Simulation summary

Nitrogen at the carbon position in CaC2-type YC2 (1-in-16 replacement) was studied in DFT-HSE06, where its substitution energy equals -0.89 eV. Phosphorus at the boron position (3-fold site) in TaMn2B4 [Immm] (1-in-20 replacement) was studied in DFT-r2SCAN (remark: doubtful), where its substitution energy equals 3.07 eV. Sodium at the palladium position in L12 FePd3 (1-in-24 replacement) was studied in DFT-HSE06, where its substitution energy equals 1.08 eV. Within DFT-HSE06, magnesium at the zinc position in RbLiZnO2 [C2/m] (1-in-6 replacement) is found to have a substitution energy of -2.03 eV. Gold at the palladium position in L12 Pd3Sn [Pm-3m] (1-in-24 replacement) was studied in DFT-PBEsol, where its substitution energy equals 0.22 eV. Within r2SCAN+D3(BJ)-ATM, tin at the silicon position in Ca2Pt6Si3 [P31m] (1-in-9 replacement) is found to have a substitution energy of 1.16 eV. Within MACE-MPA-0 (machine-learned potential), Ir substituting for Pt in HfPtSi [Pnma] (1 in 8) is found to have a substitution energy of 0.08 eV. Aluminum at the silicon position (site 4 of 4) in Sn3Si4Ge7 [Imm2] (1-in-8 replacement) was studied in DFT-r2SCAN, where its substitution energy equals 0.04 eV. Within OFR2, scandium at the magnesium position (4-fold site) in Mg3BN3 [P4/mmm] (1-in-24 replacement) is found to have a substitution energy of -1.65 eV. Germanium at the aluminum position (site 3 of 3) in Au8Al3 [R-3c] (1-in-12 replacement) was studied in SevenNet-l3i5 (machine-learned potential), where its substitution energy equals 1.14 eV. Tellurium at the sulfur position (site 2 of 4) in HgZn2S3 [R3] (1-in-24 replacement) was studied in r2SCAN+SOC, where its substitution energy equals 0.82 eV. Tungsten at the molybdenum position (next to 3 Mo, 1 Ti and 12 V) in TiV8Mo3 [P3m1] (1-in-9 replacement) was studied in SevenNet-l3i5 (machine-learned potential), where its substitution energy equals 0.02 eV. Hafnium at the niobium position in NbW7 [P4/mmm] (1-in-4 replacement) was studied in DFT-HSE06, where its substitution energy equals 0.56 eV. Within AM05, lead at the gallium position (next to 4 Sb) in Ga3AlAsSb3 [Pmm2] (1-in-12 replacement) (remark: doubtful: it includes the strain energy of another functional's geometry) is found to have a substitution energy of 1.38 eV. Silicon at the antimony position (site 2 of 3) in SbS [P-3m1] (1-in-24 replacement) was studied in r2SCAN+D3(BJ) (remark: doubtful: it includes the strain energy of another functional's geometry), where its substitution energy equals 0.05 eV. Nb substituting for Rh in WRh3 [P63/mmc] (1 in 18) was studied in DFT-PBEsol, where its substitution energy equals 0.53 eV. Tantalum at the tin position (site 2 of 2) in Ba4Sn3O10 [I4/mmm] (1-in-6 replacement) was studied in GAM (remark: doubtful: it includes the strain energy of another functional's geometry), where its substitution energy equals -2.97 eV. Cadmium at the copper position (site 2 of 4) in Cu3In2GaSe6 [C2] (1-in-6 replacement) was studied in DFT (LDA) (remark: doubtful: it includes the strain energy of another functional's geometry), where its substitution energy equals 0.43 eV. Within DFT-HSE06, Ag substituting for Cd in H2CdO2 [Cm] (1 in 6) is found to have a substitution energy of 3.01 eV. Aluminum at the zinc position (site 2 of 4) in CdHg3Zn4S8 [P3m1] (1-in-12 replacement) was studied in r2SCAN+SOC (remark: doubtful: it includes the strain energy of another functional's geometry), where its substitution energy equals 0.48 eV. Within SCAN, tin at the arsenic position in KAs4O6Br [P6/mmm] (1-in-12 replacement) (remark: doubtful: it includes the strain energy of another functional's geometry) is found to have a substitution energy of 0.66 eV. Manganese at the vanadium position in CaVB4 [P6/mmm] (1-in-4 replacement) was studied in optB88-vdW (remark: doubtful: it includes the strain energy of another functional's geometry), where its substitution energy equals 1.62 eV. Within PET-MAD-S 1.6 (machine-learned potential), Ge substituting for Al in Cr4AlB6 [Cmmm] (1 in 4) is found to have a substitution energy of 1.73 eV. Within DFT-PBEsol, cerium at the strontium position (4-fold site) in SrHfO3 [Cmcm] (1-in-8 replacement) is found to have a substitution energy of 1.42 eV.